Within HSE, S incorporated on the O sublattice in m-hafnia (charge -1, spin 1/2, on the O site with 3 Hf at a mean 2.08 Å, about C1 symmetry, nucleus: Hf with 7 O at 2.05 to 2.26 Å, 5.58 Å from the atom with the most spin) (remark: hardly checked against measurements for such a metal; the orbital term is left out, and may be large; the isotropic part lacks core polarization) is found to have a smallest-magnitude principal value of the ¹⁷⁷Hf hyperfine tensor of 11.8 MHz, an intermediate-magnitude principal value of the ¹⁷⁷Hf hyperfine tensor of 12.5 MHz and a ¹⁷⁷Hf A-tensor eigenvalue of largest magnitude of 12.8 MHz. Within HSE, Al incorporated on the Zr sublattice in HZO (Pc, no. 7) (polar orthorhombic phase, Hf and Zr in alternate (001) planes, charge +1, spin 1, about C1 symmetry, nucleus: Hf with 7 O at 2.09 to 2.21 Å, 2.17 Å from the atom with the most spin) (remark: a lower, rearranged state exists; the isotropic part lacks core polarization) is found to have a smallest-magnitude principal value of the ¹⁷⁷Hf hyperfine tensor of -9.43 MHz, an intermediate-magnitude principal value of the ¹⁷⁷Hf hyperfine tensor of -9.85 MHz and a ¹⁷⁷Hf A-tensor eigenvalue of largest magnitude of -10.9 MHz. An O-site vacancy in zircon-type hafnium silicate (charge +1, spin 1/2, about Cs symmetry, nucleus: Hf with 8 O at 2.09 to 2.27 Å, 3.65 Å from the atom with the most spin) was studied in HSE (remark: this charge is never the stable one; the isotropic part lacks core polarization), where its smallest-magnitude principal value of the ¹⁷⁷Hf hyperfine tensor equals 21.4 MHz, its intermediate-magnitude principal value of the ¹⁷⁷Hf hyperfine tensor equals 21.5 MHz and its ¹⁷⁷Hf A-tensor eigenvalue of largest magnitude equals 27.3 MHz.